1. Q³ α-cristobalite SiO2(101) surface (4.9 SiOH nm⁻²), band of the symmetric Ge-O stretch of OH bonded to Ge (one mode per cell) at the reacting site before the step Ge-O-H* + Hf(NMe2)4 → Ge-O-Hf(NMe2)3* + HNMe2 (earlier: GeCl4 binds at O-H and loses Cl as HCl, then H2O replaces the grafted group's Cl with OH, releasing HCl (three times)), 1.6 nm² supercell: DFT (PBEsol) (remark: not checked against measurements; less sure, as it couples to atoms that were held) IR intensity per cell from the dynamic dipole normal to the surface 4.3 km/mol